DFT results

r2SCAN+rVV10 gives RhGeTe3 (space group R-3) a B/G of 1.85, a longitudinal wave velocity of 3.04 km/s, a transverse sound velocity of 1.70 km/s, an average sound speed v_avg of 1.90 km/s, a Debye temp. of 189 K and a minimum phonon thermal conductivity of 0.40 W/(m·K). r2SCAN gives BaCaCu2Zn2 (space group P-3m1) (remark: metallic, and in good metals electrons carry most of the heat) a B/G of 4.55, a longitudinal wave velocity of 3.25 km/s, a transverse sound velocity of 1.34 km/s, an average sound speed v_avg of 1.52 km/s, a Debye temp. of 158 K and a minimum phonon thermal conductivity of 0.41 W/(m·K). r2SCAN gives Y8Ge3Se4S (space group R-3m) (remark: metallic, and in good metals electrons carry most of the heat) a B/G of 1.47, a longitudinal wave velocity of 5.16 km/s, a transverse sound velocity of 3.08 km/s, an average sound speed v_avg of 3.41 km/s, a Debye temp. of 350 K and a minimum phonon thermal conductivity of 0.75 W/(m·K). r2SCAN gives NiRh2Pt5 (space group Fmmm) (remark: metallic, and in good metals electrons carry most of the heat) a B/G of 2.47, a longitudinal wave velocity of 4.59 km/s, a transverse sound velocity of 2.35 km/s, an average sound speed v_avg of 2.64 km/s, a Debye temp. of 322 K and a minimum phonon thermal conductivity of 0.87 W/(m·K). r2SCAN gives YPd4Cu3 (space group P4/mmm) (remark: metallic, and in good metals electrons carry most of the heat) a B/G of 3.13, a longitudinal wave velocity of 4.58 km/s, a transverse sound velocity of 2.17 km/s, an average sound speed v_avg of 2.44 km/s, a Debye temp. of 295 K and a minimum phonon thermal conductivity of 0.82 W/(m·K). r2SCAN predicts that MgCuAs (space group Pnma) has a B/G of 2.13, a longitudinal wave velocity of 5.05 km/s, a transverse sound velocity of 2.71 km/s, an average sound speed v_avg of 3.03 km/s, a Debye temp. of 356 K and a minimum phonon thermal conductivity of 0.91 W/(m·K). r2SCAN gives Ba2Mg12Ga7 (space group P-3) (remark: metallic, and in good metals electrons carry most of the heat) a B/G of 3.52, a longitudinal wave velocity of 4.07 km/s, a transverse sound velocity of 1.85 km/s, an average sound speed v_avg of 2.08 km/s, a Debye temp. of 217 K and a minimum phonon thermal conductivity of 0.53 W/(m·K). r2SCAN predicts that ZrCoZn4 (space group Pmma) (remark: metallic, and in good metals electrons carry most of the heat) has a B/G of 2.40, a longitudinal wave velocity of 4.85 km/s, a transverse sound velocity of 2.51 km/s, an average sound speed v_avg of 2.81 km/s, a Debye temp. of 340 K and a minimum phonon thermal conductivity of 0.91 W/(m·K). r2SCAN gives LaMg2NiAl (space group P4/mmm) (remark: metallic, and in good metals electrons carry most of the heat) a B/G of 1.40, a longitudinal wave velocity of 5.37 km/s, a transverse sound velocity of 3.25 km/s, an average sound speed v_avg of 3.59 km/s, a Debye temp. of 384 K and a minimum phonon thermal conductivity of 0.85 W/(m·K). r2SCAN predicts that SrNiAs2 (space group Cmcm) (remark: metallic, and in good metals electrons carry most of the heat) has a B/G of 2.26, a longitudinal wave velocity of 4.52 km/s, a transverse sound velocity of 2.39 km/s, an average sound speed v_avg of 2.67 km/s, a Debye temp. of 293 K and a minimum phonon thermal conductivity of 0.70 W/(m·K). r2SCAN+U predicts that LaMgMnSnO6 (space group Pc) has a B/G of 2.10, a longitudinal wave velocity of 6.29 km/s, a transverse sound velocity of 3.39 km/s, an average sound speed v_avg of 3.79 km/s, a Debye temp. of 493 K and a minimum phonon thermal conductivity of 1.4 W/(m·K). r2SCAN gives MgTi2Ir3 (space group P4/mmm) (remark: metallic, and in good metals electrons carry most of the heat) a B/G of 1.92, a longitudinal wave velocity of 4.93 km/s, a transverse sound velocity of 2.73 km/s, an average sound speed v_avg of 3.05 km/s, a Debye temp. of 368 K and a minimum phonon thermal conductivity of 0.95 W/(m·K).